At the hybrid DFT (HSE06) level, rock-salt GaN (+4.5% biaxial strain in the (110) plane, other dimensions held) shows a calculated electronic band gap of 1.04 eV. When unstrained GaN (2H, P63mc) is measured, the band gap is 3.44 eV (direct).

At the DFT (r2SCAN) level, AuNiTi<sub>4</sub> (space group No. 123) shows a calculated electronic band gap of 0.00 eV.

At the DFT (r2SCAN) level, Al<sub>5</sub>In<sub>2</sub>Sb<sub>4</sub>As<sub>3</sub> (space group No. 160) (at 3 GPa) shows a lowest optical phonon frequency at Γ (imaginary shown as negative) of 27.24 cm-1.

At the r2SCAN+rVV10 level, Mg<sub>3</sub>Ge<sub>2</sub>ZnO<sub>6</sub> (space group No. 6) (on the lattice of Mg3Sn2ZnO6) shows a calculated electronic band gap of 2.36 eV.

According to DFT (PBEsol), 1T-NiTe2 (space group P-3m1) has an e-ph resistivity at room temperature (I ∥ ab) of 17.74 μΩ-cm, a phonon contribution to the c-axis resistivity at room temperature of 18.90 μΩ-cm, a λ<sub>ep</sub> of 0.453 and an electronic mean free path at room temperature of 7.476 nm.

At the vdW-DF-cx level, AlCu<sub>2</sub>Sc<sub>3</sub> (space group No. 123) shows a D(E) averaged from about 0.2 eV below to about 0.2 eV above E<sub>F</sub> of 0.660 states/eV per atom.

According to Stillinger-Weber (force field), Hg<sub>5</sub>STe<sub>4</sub> (space group No. 160) has a G<sub>VRH</sub> of 15.48 GPa, an isotropic Young's modulus in the Voigt–Reuss–Hill (VRH) scheme of 41.79 GPa, a C11 of 69.23 GPa, a C12 of 36.70 GPa, a C13 of 33.42 GPa and a C33 of 71.71 GPa.

According to hybrid DFT (HSE06), ZnCd<sub>3</sub>Se<sub>4</sub> (space group No. 160) has an enthalpy of formation of -0.78 eV per atom.

At the AM05 level, RhPt2Sn2 (space group P-3m1) shows an enthalpy of formation of -0.32 eV per atom.

At the GFN1-xTB (tight binding) level, W<sub>4</sub>S<sub>5</sub>Se<sub>3</sub> (space group No. 156) (at 0.5 GPa) (remark: doubtful: it relaxed to a cell whose proportions differ from the given one's by over 8%; without LO-TO splitting) shows a highest Γ-point phonon frequency of 446 cm-1.

At the PET-OMat-S (machine-learned potential) level, In<sub>2</sub>CuAuTe<sub>4</sub> (space group No. 121) shows a volume per atom of 32.8 Å^3/atom.

At the DFT (PBEsol) level, Al<sub>3</sub>PAs<sub>2</sub> (space group No. 119) (at 1 GPa) (remark: doubtful: two programs disagree under PBEsol) shows a lattice thermal conductivity in the c direction at room temperature of 37.42 W/m·K.

At the DFT (r2SCAN) level, SiC<sub>2</sub>N<sub>4</sub> (space group No. 224) (at 4 GPa) shows a unit-cell edge length a of 6.567 Å, a ρ of 1.268 g/cm^3, a ⟨d<sub>NN</sub>⟩ of 1.257 Å, a minimum distance from N to its nearest neighbors of 1.191 Å, a largest N–ligand distance in the first coordination shell of 1.191 Å and a volume strain ε<sub>V</sub> of -3.309 %.

At the WC level, HfAg (space group P21/m) (on the lattice of HfPd) shows a calculated electronic band gap of 0.00 eV.

At the MGGAC level, BiSb<sub>3</sub>Te<sub>4</sub>S<sub>2</sub> (space group No. 6) shows a m<sub>h</sub>* (harmonic average over directions) of 0.173 m₀.

According to DFT (LDA), HgPbSSe (space group No. 156) has a calculated electronic band gap of 0.63 eV.